Calculations on MgNbCo2 (Fm-3m, No. 225) with DFT-r2SCAN yield a bare intraband plasma frequency ħω_p of 3.82 eV, a lowest plasmon frequency of 15.31 eV, an opaque-surface solar absorptance α_sol of 44 %, a T_lum (film thickness 10 nm) of 14 % and a mean imaginary part of the interband dielectric function from 800 to 2500 nm of 21.
Calculations on NbPd3Se4 (P-43m) with r2SCAN+rVV10 yield a bare intraband plasma frequency ħω_p of 2.60 eV, a lowest plasmon frequency of 1.83 eV, a width of the transparent region above the plasmon frequency of 0.00 eV, an opaque-surface solar absorptance α_sol of 62 %, a T_lum (film thickness 10 nm) of 59 % and a mean imaginary part of the interband dielectric function from 800 to 2500 nm of 12.
With DFT-r2SCAN, we obtain for Ti2CrNiIr2Al2 (P-4m2, No. 115) a bare intraband plasma frequency ħω_p of 2.68 eV, a minimum unscreened ħω_p over polarizations of 2.62 eV, a lowest plasmon frequency of 19.51 eV, an opaque-surface solar absorptance α_sol of 50 %, a T_lum (film thickness 10 nm) of 21 % and a spectral width of the hyperbolic regime of 0.00 eV.
Calculations on ScPt8 (I4/mmm, No. 139) with DFT-r2SCAN yield a bare intraband plasma frequency ħω_p of 6.01 eV, a minimum unscreened ħω_p over polarizations of 5.88 eV, a −ε1/ε2 at 633 nm of 0.54, an opaque-surface solar absorptance α_sol of 29 %, a T_lum (film thickness 10 nm) of 21 % and a spectral width of the hyperbolic regime of 0.00 eV.